Task: estimate the DFT (LDA) result for Si substituting for P (site 1 of 2) in Al3P2Sb in P3m1 (1 in 18) (remark: doubtful: it includes the strain energy of another functional's geometry).
Answer: energy of substitution 1.44 eV

Task: estimate the DFT-HSE06 result for Ba3As2O2Se6 in P-3m1.
Answer: E_f -1.43 eV atom⁻¹

Q: What does TPSS give for Cr8B3C in P422 (remark: doubtful: it includes the strain energy of another functional's geometry)?
A: The enthalpy of mixing ΔH_mix from the I4/mcm end members Cr2B and Cr2C is -4.453 meV/atom.

Q: What does DFT-HSE06 give for the (110) surface plane of cubic Fr2 Se1 in Fm-3m, No. 225 (thickness t = 8.9 Å)?
A: The E_vac − E_VBM is 3.47 eV.

Task: estimate the SCAN result for cubic F6 Tl2 V1 in Fm-3m, No. 225.
Answer: N(E) within ~0.4 eV of E_F 0.462 states/eV per atom, spin polarisation of the electronic states near the Fermi level 100 % and maximum local spin moment 1.009 μ_B

Task: estimate the PET-OMat-S+D3(BJ) (machine-learned potential) result for Zr4I4BrCl3 in P1.
Answer: bulk modulus K 28 GPa

Task: estimate the DFT-PBEsol result for orthorhombic As1 Au8 Cs2 P3 Rb2 in C222, No. 21.
Answer: hole effective mass m_h* harmonically averaged over directions 0.255 m_0, median photon energy hν for optical transitions 2.225 eV and enthalpy of mixing ΔH_mix from the I-4m2 end members RbCsAu4P2 and RbCsAu4As2 1.125 meV/atom

Task: estimate the DFT-PBEsol result for Hf2N2Se in P63/mmc (remark: without LO-TO splitting).
Answer: highest phonon wavenumber at q = 0 (without LO–TO splitting) 624 cm⁻¹